At the r²SCAN+U level, the (001) surface of Mg7NiO8 (space group P4/mmm) shows a surface energy of 1.07 J/m2. At the DFT (r2SCAN) level, a Ra2InPaO6(001) slab (space group P4/mmm, No. 123) (remark: may be polar) shows a surface energy of 1.09 J/m2. At the DFT (r2SCAN) level, a ScCuGe(11-21) slab (space group P-62m, No. 189) shows a surface energy of 1.48 J/m2. According to DFT (r2SCAN), a FeNiP(10-11) slab (space group P-62m, No. 189) has a surface energy of 1.56 J/m2. At the DFT (r2SCAN) level, the (112) surface of LaB3N (space group I4/mmm) shows a surface energy of 1.30 J/m2. According to r²SCAN+rVV10, a Zn3In2Ge3Te9(0001) slab (space group P3m1, No. 156) has a surface energy of 0.19 J/m2. According to DFT (r2SCAN), a NbFeBeAl(110) slab (space group F-43m, No. 216) (spin-unpolarized) has a surface energy of 2.61 J/m2. According to DFT (r2SCAN), a Cu4S3(100) slab (space group P21212, No. 18) has a surface energy of 0.48 J/m2. At the r²SCAN+rVV10 level, an ε-InSe(10-12) slab (space group P-6m2, No. 187) (remark: may be polar) shows a surface energy of 0.68 J/m2. At the DFT (r2SCAN) level, a Ni2AlSi(10-12) slab (space group P63/mmc, No. 194) (spin-unpolarized) shows a surface energy of 2.03 J/m2. At the DFT (r2SCAN) level, an ordered Mg0.5Zn0.5AlAsTe(110) slab (space group P-421m, No. 113) shows a surface energy of 0.54 J/m2. According to r²SCAN+rVV10, a Ba4SiN4(110) slab (space group P-43n, No. 218) has a surface energy of 1.12 J/m2. According to DFT (r2SCAN), the (100) surface of Hf3Pt3CuInSn2 (space group Imm2) has a surface energy of 1.76 J/m2. According to DFT (r2SCAN), a Cr2VMo2O12(110) slab (space group Pbcn, No. 60) has a surface energy of 0.68 J/m2. At the DFT (r2SCAN) level, a (102)-oriented surface of kusachiite (Bi2CuO4) shows a surface energy of 0.63 J/m2. At the r²SCAN+rVV10 level, a LiLa3SnTe3(110) slab (space group Cc, No. 9) shows a surface energy of 0.67 J/m2. According to r²SCAN+U, an Al3MoO6(01-12) slab (space group R32, No. 155) has a surface energy of 2.10 J/m2. According to DFT (r2SCAN), the (11-1) surface of Y8AlSi2O16(AsO4) (space group P1) has a surface energy of 1.08 J/m2. According to r²SCAN+rVV10, the (112) surface of K2TiS3 (space group Cmcm) has a surface energy of 0.38 J/m2. According to DFT (r2SCAN), a LiSrBiMoO6(20-1) slab (space group P21/m, No. 11) has a surface energy of 0.33 J/m2. According to DFT (r2SCAN), the (010) surface of Rb2GeBr4 (space group P21/m) (remark: may be polar) has a surface energy of 0.38 J/m2. According to DFT (r2SCAN), a LiCu5Mg3Zn4Al4Se16(010) slab (space group P1, No. 1) has a surface energy of 0.46 J/m2. At the r²SCAN+rVV10 level, the (0001) surface of TlSbF6 (space group R-3) shows a surface energy of 0.28 J/m2. At the DFT (r2SCAN) level, a Pd5Au4Sn(001) slab (space group P-4m2, No. 115) shows a surface energy of 1.27 J/m2. At the DFT (r2SCAN) level, an ordered Co3Ge0.5Si0.5(10-10) slab (space group P-6m2, No. 187) shows a surface energy of 1.48 J/m2. According to DFT (r2SCAN), a KCdAlP2(001) slab (space group P2/m, No. 10) has a surface energy of 0.49 J/m2. According to DFT (r2SCAN), the (111) surface of Mn3NiSb3 (space group Pnma) has a surface energy of 0.69 J/m2. At the DFT (r2SCAN) level, a TiCr2(001) slab (space group P4/nmm, No. 129) shows a surface energy of 1.48 J/m2. According to r²SCAN+rVV10, a LiSr4BiTe3(103) slab (space group Pmmn, No. 59) has a surface energy of 0.62 J/m2. According to DFT (r2SCAN), the (10-11) surface of YZr2TaSnC3 (space group P63mc) has a surface energy of 1.82 J/m2. According to r²SCAN+rVV10, an ordered Sr0.5Ca0.5I2(010) slab (space group P212121, No. 19) has a surface energy of 0.34 J/m2. At the DFT (r2SCAN) level, the (10-1) surface of Pd2ZnSi (space group P21) shows a surface energy of 1.30 J/m2.